Computed values

Si(100)-(2×1), with one Cl on each dimer atom, etch step (*Si)2(*SiCl)Si• + CH2F2(g) → (*Si)2(*SiCl)SiF + CH2F(g) (the dangling bond taking F from CH2F2), 1.18 nm² cell; transition-state theory on rev-vdW-DF2//r2SCAN+rVV10 (remark: r2SCAN+rVV10 missed its lab check on barriers; semilocal DFT tends to lower or remove radicals' barriers); log10 of the reaction rate per free site in s⁻¹ from the gas phase at 1 Torr and 25 °C -3.5; log10 of the reaction rate per free site in s⁻¹ from the gas phase at 1 Torr and 250 °C -0.6; log10 of the reaction rate per free site in s⁻¹ from the gas phase at 1 Torr and 600 °C 1.2; log10(k/s⁻¹) for barrier crossing from the adsorbed state at 25 °C 4.0; log10(k/s⁻¹) for barrier crossing from the adsorbed state at 250 °C 7.8
(2×1) Ge(100) with one hydrogen atom chemisorbed on each atom of the surface dimers, etch step (*Ge)2(*GeH)GeH + HCl(g) → (*Ge)2GeHCl + *GeH2 (HCl breaking the Ge-Ge dimer bond), 1.28 nm² slab model; transition-state theory on HSE06-D3(BJ)//r2SCAN+rVV10 with a ωB97M-V cluster correction (remark: r2SCAN+rVV10 missed its lab check on barriers; a lower path may exist); log10 of the reaction rate per free site in s⁻¹ from the gas phase at 1 Torr and 25 °C -20.9; log10 of the reaction rate per free site in s⁻¹ from the gas phase at 1 Torr and 250 °C -10.5; log10 of the reaction rate per free site in s⁻¹ from the gas phase at 1 Torr and 600 °C -4.8; log10(k/s⁻¹) for barrier crossing from the adsorbed state at 25 °C -14.4; log10(k/s⁻¹) for barrier crossing from the adsorbed state at 250 °C -3.2
(101)-oriented alpha-cristobalite SiO2 with a silanol number of 4.9 OH/nm2 (all single silanols), reaction O-SiH2(NEt2)* + NH2 → O-SiH2(NEtCHMe)* + NH3 (hydrogen abstraction by a radical; following O-H* + SiH2(NEt2)2 → O-SiH2(NEt2)* + HNEt2; the grafted Si is bonded to one O of the surface), lateral cell size 1.63 nm²; transition-state theory on RPBE//r2SCAN+rVV10 (remark: not checked against measurements; depends by tenths of an eV on whether the radical is hydrogen-bonded; depends on whether the radical takes a hydrogen bond); log10 of the reaction rate per free site (s⁻¹) from the gas phase at 1 Torr and 100 °C 2.7; log10 of the reaction rate per free site (s⁻¹) from the gas phase at 1 Torr and 200 °C 2.9; log10 of the reaction rate per free site (s⁻¹) from the gas phase at 1 Torr and 300 °C 3.1; log10 of the reaction rate per free site (s⁻¹) from the gas phase at 1 Torr and 400 °C 3.2
otherwise H-covered Si(001)-2×1, reaction GeCl4(g) → GeCl3* + Cl* (dissociative adsorption; GeCl3 goes to the Si atom and Cl to the Ge atom) at neighbouring atoms of two dimers in one row (bare Si and bare Ge), 2.36 nm² cell; transition-state theory on rev-vdW-DF2//r2SCAN+rVV10 (remark: r2SCAN+rVV10 missed its lab check on barriers; a lower path may exist); log10 of the reaction rate per free site in s⁻¹ from the gas at 1 Torr and 400 °C 3.6; log10 of the reaction rate per free site in s⁻¹ from the gas at 1 Torr and 600 °C 3.2; log10 of the reaction rate per free site in s⁻¹ from the gas at 1 Torr and 800 °C 3.1; log10 of the reaction rate per free site in s⁻¹ from the gas at 1 Torr and 1000 °C 3.0; log10(k/s⁻¹) from the adsorbed state at 400 °C 11.7; log10(k/s⁻¹) from the adsorbed state at 600 °C 11.9
Ge(001)-2x1:Cl, reaction SiH4(g) + Cl* → H* + SiH3Cl(g) (exchange with a surface group; the two bonds swap partners) at a surface Sn atom next to Ge, lateral cell area of 2.56 nm²; transition-state theory on RPBE//r2SCAN+rVV10 (remark: not checked against measurements); log10 of the reaction rate per free site in s⁻¹ from the gas at 1 Torr and 300 °C -11.7; log10 of the reaction rate per free site in s⁻¹ from the gas at 1 Torr and 400 °C -9.5; log10 of the reaction rate per free site in s⁻¹ from the gas at 1 Torr and 500 °C -7.9
β-Si3N4(0001) with a mixed termination of 6.0 NH2 nm⁻² and 6.0 NH nm⁻², etch step (*N)2(*NH)SiF + H2O(g) → (*N)2SiF(OH)···*NH2 (H2O adding across the Si-N back bond (to *NH); biaxially strained by -4%), 1.38 nm² slab model; transition-state theory on r2SCAN+rVV10 (remark: this method missed its lab check on barriers); log10 of the reaction rate per free site in s⁻¹ from the gas phase at 1 Torr and 25 °C -21.9; log10 of the reaction rate per free site in s⁻¹ from the gas phase at 1 Torr and 250 °C -11.8; log10 of the reaction rate per free site in s⁻¹ from the gas phase at 1 Torr and 600 °C -6.4; log10(k/s⁻¹) for barrier crossing from the adsorbed state at 25 °C -19.0; log10(k/s⁻¹) for barrier crossing from the adsorbed state at 250 °C -6.2; log10(k/s⁻¹) for barrier crossing from the adsorbed state at 600 °C 0.6
SiC (4H polytype, (0001) surface, each top Si singly H-terminated), etch step (*C)3SiH + HF(g) → (*C)3SiF + H2(g) (HF replacing H), 0.98 nm² slab model; transition-state theory on RPBE//r2SCAN+rVV10 (remark: r2SCAN+rVV10 missed its lab check on barriers; on the hexagonally stacked one of this polytype's two terraces); log10 of the reaction rate per free site in s⁻¹ from the gas phase at 1 Torr and 25 °C -25.5; log10 of the reaction rate per free site in s⁻¹ from the gas phase at 1 Torr and 250 °C -13.1; log10 of the reaction rate per free site in s⁻¹ from the gas phase at 1 Torr and 600 °C -6.5